Simulation summary

Within r²SCAN+SOC, Bi6Ag3PtNi2 in R-3, #148 (under biaxial strain of +1% in the (0001) plane, other dimensions fixed) is found to have an electronic density of states near the Fermi level (within about 0.4 eV) of 0.393 states/eV per atom, a ΔE vs. the undeformed cell of 2.484 meV/atom and an average in-plane stress (tensile positive) of 1.630 GPa. Within MS0, Ag3SbTe4 in C2/m, #12 is found to have an electronic density of states near the Fermi level (within about 0.4 eV) of 0.393 states/eV per atom. WNbS2TeSe in Pm was studied in HISS+SOC, where its electronic density of states near the Fermi level (within about 0.4 eV) equals 0.261 states/eV per atom. Within DFT-HSE06, SnGe in F-43m, #216 is found to have an electronic density of states near the Fermi level (within about 0.4 eV) of 0.027 states/eV per atom and an ω_max(Γ) of the simulation cell of 241.0 1/cm. A15 IrTi3 was studied in DFT (LDA), where its electronic density of states near the Fermi level (within about 0.4 eV) equals 1.284 states/eV per atom. Within DFT-r2SCAN, AlTa3C2 MAX phase (+1.5% strain along the [0001] axis, no transverse cell relaxation) is found to have an electronic density of states near the Fermi level (within about 0.4 eV) of 0.168 states/eV per atom, a ΔE vs. the undeformed cell of 3.587 meV/atom and a uniaxial normal stress (compression negative) of 5.799 GPa. Within BEEF-vdW, Mn3V6Ti2Hf in Immm, #71 (under biaxial strain of -3.6% in the (001) plane, other dimensions fixed) is found to have an electronic density of states near the Fermi level (within about 0.4 eV) of 0.991 states/eV per atom. MoV5N6 in P-62m, #189 was studied in DFT-r2SCAN, where its electronic density of states near the Fermi level (within about 0.4 eV) equals 0.223 states/eV per atom. Within optPBE-vdW, AgCa2 in I4/mcm, #140 is found to have an electronic density of states near the Fermi level (within about 0.4 eV) of 0.802 states/eV per atom. Within r²SCAN+SOC, HgZnPt2Hf2 in P-1, #2 is found to have an electronic density of states near the Fermi level (within about 0.4 eV) of 0.363 states/eV per atom. Within DFT-r2SCAN, Pb7Y4Ge in Cm, #8 (remark: doubtful) is found to have an electronic density of states near the Fermi level (within about 0.4 eV) of 0.517 states/eV per atom. Within BLYP, La3SnN in Pm-3m is found to have an electronic density of states near the Fermi level (within about 0.4 eV) of 0.769 states/eV per atom.